Computed values

Calculations on a Cl–Li defect pair ($\mathrm{Cl_{Se}}$–$\mathrm{Li_{Zn}}$) in zinc-blende ZnSe (charge 0, atom: Cl with 1 Li at 2.46 Å and 3 Zn at 2.57 to 2.58 Å, part of the defect) with r2SCAN ΔSCF (remark: such values missed their lab check, which had only other elements) yield a ΔE$_B$(Cl 2p) relative to Cl_Se (q = +1) of -0.26 eV, an initial-state term of ΔE$_B$(Cl 2p) (reference: Cl on the Se site, defect charge +1) of -0.42 eV and a Cl 2p XPS shift due to final-state effects (referenced to chlorine substituting for selenium in the +1 charge state) of 0.16 eV.
Calculations on a Cl–Ga defect pair ($\mathrm{Cl_{C}}$–$\mathrm{Ga_{Si}}$) in 4H-SiC (4H polytype, charge 0, on the Si site with 4 C at 1.89 to 1.90 Å and the C site with 4 Si at 1.88 to 1.90 Å, atom: Cl with 3 Si at 2.21 to 2.58 Å and 1 Ga at 2.35 Å, part of the defect) with r2SCAN ΔSCF (remark: such values missed their lab check, which had only other elements) yield a ΔE$_B$(Cl 2p) relative to Cl_C (q = +3) of -1.79 eV, an initial-state term of ΔE$_B$(Cl 2p) (reference: Cl on the C site, defect charge +3) of -1.85 eV and a Cl 2p XPS shift due to final-state effects (referenced to chlorine substituting for carbon in the +3 charge state) of 0.06 eV.